DFT results

Compound  Space group  Case  Method  Remark  Result
Cu2LaP2  I4/mmm, no. 139  -  PET-OMat-S (machine-learned potential)  -  shear modulus (Hill average) 40.95 GPa; Young's modulus (Hill average) 107.4 GPa; elastic constant C11 182.9 GPa; elastic constant C12 48.48 GPa; elastic constant C13 64.58 GPa; elastic constant C33 134.4 GPa
CdMg2O4Zn  P-4m2, no. 115  under 6 GPa pressure  DFT (PBEsol)  -  calculated band gap 1.39 eV
Ge2N8SiSn3  R3m, no. 160  under 3 GPa pressure  optPBE-vdW  -  calculated smallest direct gap 0.590 eV
Hf4PtZn  P4/mmm  -  DFT (r2SCAN)  -  resistivity from phonons at 300 K (in the basal plane) 37.54 μΩ cm; resistivity from phonons at 300 K (along c) 52.37 μΩ cm; electron-phonon coupling constant λ 0.493; electrons' mean free path at 300 K 4.052 nm
Al2La6O  Fm-3m, no. 225  uniaxial [110] strain of -0.75%  hybrid DFT (HSE06)  without LO-TO splitting  top optical phonon 308 cm-1
BF5Li2  I4_1/amd, no. 141  -  r²SCAN+D3(BJ)  -  mean electronic relative permittivity 1.847; long-wavelength refractive index (mean over directions) 1.359; birefringence (extraordinary less ordinary index) -0.010
AsBi6La3Sb2  C2/m, no. 12  -  hybrid DFT (HSE06)  -  density of states within about 0.4 eV of the Fermi level 0.460 states/eV per atom; highest zone-centre vibration of the computed cell 147.4 cm⁻¹
RbLi2BiBr3Cl3  P1  -1% biaxial strain in the (100) plane  DFT (PBEsol)  -  static permittivity 9.0